Simulation summary

β-Si3N4 (P63/m), neutral N interstitial, 28-atom cell
functional: SCAN
net spin moment of the cell: 1 μB
largest spin moment on one atom: 0.517 μB

CuSi2N3 (Cmc2_1, orthorhombic)
functional: HSE06
theoretical band gap: 4.24 eV

GaAlN2 (Cm)
functional: PBE
shortest distance between two atoms: 1.897 Å

behierite (BTaO4), (110) surface plane, thickness t = 8.8 Å
functional: HSE06@PBE
theoretical smallest direct gap: 5.328 eV

MoSeTe (R3m, rhombohedral), 2D sheet, 1 layer thick
functional: r²SCAN+D3(BJ)
theoretical band gap: 1.38 eV

SnSeTe (P3m1, trigonal), 2D sheet, 1 layer thick
functional: PBEsol+D3(BJ)
remark: doubtful
work function: 4.87 eV

(001)-oriented SiGe surface (C2/c, monoclinic), film thickness: 4.8 Å, termination: H
functional: PET-OMAD-S (machine-learned potential)
surface energy relative to the bulk and H2 molecules: 0.205 J/m²

YMn6Si4Ge2 (P6/mmm, hexagonal)
functional: PBEsol
density of states within about 0.4 eV of the Fermi level: 0.619 states/eV per atom
spin polarisation near the Fermi level: 12.00 %
largest spin moment on one atom: 1.862 μB

(11-20)-oriented Si2CGe surface (R3m, rhombohedral), thickness t = 6.9 Å
functional: PBEsol
density of states within about 0.2 eV of the Fermi level: 0.287 states/eV per atom

(110)-oriented B3 ZnO surface, thickness t = 4.9 Å
functional: RPBE
ionization energy: 5.70 eV
experiment: ZnO (P63mc): ionisation energy = 7.7 eV (hole-blocking layer, quoted as HOMO level)

yttrium scandium aluminum nitride (YScAlN3) (Imm2, orthorhombic)
functional: PET-OMat-S+D3(BJ) (machine-learned potential)
volume: 11.4 Å³/atom

InBP2 (R3m, rhombohedral), Se substitutional on P (Se_{P}) (4-fold site), 1 in every 14 substituted
functional: PBE
substitution energy: 0.40 eV

PtSb2 (P-3m1), (10-10) surface, 13.8 Å film
functional: r2SCAN
remark: doubtful: it includes the strain energy of another functional's geometry
surface energy: 0.64 J/m2

(100)-oriented PdSeS surface (Pca2_1, orthorhombic), thickness t = 11.4 Å
functional: PBEsol
surface energy: 0.79 J/m2

hafnium titanium nitride (HfTiN2) (Pmmn, orthorhombic), Sn substitutional on Ti (Sn_{Ti}), 1 in every 8 substituted
functional: PBEsol
substitution energy: 6.42 eV

(010)-oriented WGeSi surface (Cmcm, orthorhombic), thickness t = 4.0 Å
functional: r2SCAN
remark: doubtful: it includes the strain energy of another functional's geometry
surface energy: 1.71 J/m2

palladium nickel silicide (PdNiSi2) (Pmn2_1, orthorhombic), (010) surface plane, thickness t = 5.3 Å
functional: AM05
theoretical band gap: 0.00 eV

mercury zinc selenide (HgZnSe2) (P6_3mc, hexagonal), (10-10) surface plane, thickness t = 3.6 Å
functional: HSE06
theoretical smallest direct gap: 1.866 eV

Al2Ga2PAs2Sb (P2, monoclinic)
functional: PBE
density: 4.214 g/cm³
mean distance to the nearest neighbour: 2.472 Å
lattice constant a: 5.801 Å
lattice constant b: 5.801 Å
lattice constant c: 5.808 Å
β of the conventional cell: 90.08 °

In3Al2As4P (Imm2, orthorhombic)
functional: SevenNet-0 (machine-learned potential)
formation energy: -0.34 eV/atom

SiGe5N8 (Pm, monoclinic), Bi substitutional on Ge (Bi_{Ge}) (site 5 of 5), 1 in every 10 substituted
functional: r2SCAN
remark: doubtful: the moment doesn't fit the electron count, so bands are partly filled on this k-mesh
net spin moment of the cell: 0.551 μB
largest spin moment on one atom: 0.102 μB

InGaPAs (P3m1, trigonal), neutral In vacancy (V_{In}), 36-atom simulation cell
functional: PBEsol
mean outward shift of the defect site's first shell of neighbours: -0.446 Å
largest shift of a host atom: 0.550 Å

titanium vanadium telluride (TiVTe4) (P2/m, monoclinic)
functional: HSE06
largest spin moment on one atom: 1.780 μB

In5AlP4As2 (P3m1, trigonal), Te substitutional on As (Te_{As}) (next to 4 In), 1 in every 8 substituted
functional: PBEsol
theoretical widest gap near the Fermi level: 0.542 eV
theoretical gap between filled and empty levels: 0.000 eV